{"formula": "MoGa3", "sg": "Pm-3m", "xc": "PET-OMat-S (machine-learned potential)", "volume [Å³/atom]": 15.7}
{"formula": "Ti2W", "sg": "I4/mmm", "case": "+1.5% biaxial strain in the (001) plane", "xc": "HSE06", "remark": "without LO-TO splitting", "highest optical phonon frequency at Γ [cm⁻¹]": 302}
{"formula": "rock-salt ZnTe", "sg": "Fm-3m", "xc": "LDA", "density of states within about 0.2 eV of the Fermi energy [states/eV per atom]": 0.490, "average v_F [10⁵ m/s]": 7.109, "E − E_ZB [meV atom⁻¹]": 247.3}
{"formula": "ZrTiNbGa", "sg": "Cmm2", "xc": "HSE06", "density of states within about 0.4 eV of the Fermi energy [states/eV per atom]": 0.843}